AgIn (P3m1, #156) by rSCAN (remark: doubtful) -> DOS near E<sub>F</sub> (about ±0.2 eV) 0.289 states/eV per atom
Mg<sub>2</sub>Ag (I4/mmm, #139) by PBE+D2 -> DOS near E<sub>F</sub> (about ±0.2 eV) 0.264 states/eV per atom, Fermi velocity averaged over the Fermi surface 11.79 10⁵ m/s
NiP<sub>2</sub>, (001)-oriented film, thickness ≈ 14 Å, As substituted for the outermost P by DFT-PBEsol -> DOS near E<sub>F</sub> (about ±0.2 eV) 0.214 states/eV per atom
(110) fct CoPt surface, d<sub>slab</sub> = 5.6 Å by DFT-PBEsol -> DOS near E<sub>F</sub> (about ±0.2 eV) 1.678 states/eV per atom, spin polarization around the Fermi energy -66.10 %, maximum spin magnetic moment on a single atom 2.005 Bohr magnetons
Pd by PW91 -> DOS near E<sub>F</sub> (about ±0.2 eV) 2.115 states/eV per atom, Fermi velocity averaged over the Fermi surface 2.939 10⁵ m/s
(110) rocksalt ZrC surface, d<sub>slab</sub> = 11.6 Å by DFT-PBE -> DOS near E<sub>F</sub> (about ±0.2 eV) 0.351 states/eV per atom
NiSi<sub>2</sub> (Fm-3m, #225) by DFT-PBE -> DOS near E<sub>F</sub> (about ±0.2 eV) 0.293 states/eV per atom, Fermi velocity averaged over the Fermi surface 6.682 10⁵ m/s
CoCuAl (I4mm), (100) surface, 4.3 Å film by DFT-PBE -> DOS near E<sub>F</sub> (about ±0.2 eV) 1.348 states/eV per atom
ordered NiSe<sub>0.5</sub>Te<sub>0.5</sub> (P4mm, #99), 2D sheet, number of layers: 1 by DFT (LDA) -> DOS near E<sub>F</sub> (about ±0.2 eV) 1.335 states/eV per atom
(110) HfTaC<sub>2</sub> surface (P4/mmm, #123), d<sub>slab</sub> = 4.5 Å by DFT (LDA) -> DOS near E<sub>F</sub> (about ±0.2 eV) 0.286 states/eV per atom
(100) TiMo surface (Cmmm, #65), d<sub>slab</sub> = 14.3 Å by DFT-PBE -> DOS near E<sub>F</sub> (about ±0.2 eV) 1.326 states/eV per atom
NbSSe (P3m1, #156), 2D sheet, number of layers: 1 by DFT-PBE -> DOS near E<sub>F</sub> (about ±0.2 eV) 0.680 states/eV per atom
(100) TiNbGe<sub>2</sub>Si<sub>2</sub> surface (C2, #5), d<sub>slab</sub> = 8.5 Å by DFT-PBEsol -> DOS near E<sub>F</sub> (about ±0.2 eV) 0.597 states/eV per atom
(100) Sc<sub>3</sub>RuC<sub>4</sub> surface (Immm, #71), d<sub>slab</sub> = 6.6 Å by r2SCAN+D3(BJ)-ATM -> DOS near E<sub>F</sub> (about ±0.2 eV) 0.630 states/eV per atom
(010) ordered Hf<sub>0.5</sub>Ti<sub>0.5</sub>Si surface (Pmc2<sub>1</sub>, #26), d<sub>slab</sub> = 10.2 Å by vdW-DF-cx -> DOS near E<sub>F</sub> (about ±0.2 eV) 0.679 states/eV per atom
ZrHfN2 (P4/mmm) by DFT-PBEsol -> DOS near E<sub>F</sub> (about ±0.2 eV) 0.300 states/eV per atom, Fermi velocity averaged over the Fermi surface 10.43 10⁵ m/s